SrPd2Bi2 (P21/m) was studied in r2SCAN+rVV10, where its ω_p (E ∥ a) equals 4.38 eV, its ħω_p,b equals 4.40 eV, its Drude plasma frequency for E ∥ c equals 2.86 eV and its maximum plasma frequency over all directions equals 4.40 eV.